Compound & Case & Functional & Free-to-bound emission linewidth at 300 K (hole capture in charge state -2) [eV] \\
\hline
ilmenite-type LiNbO3 & C(O) defect & r2SCAN with HSE06 band edges & 0.69 \\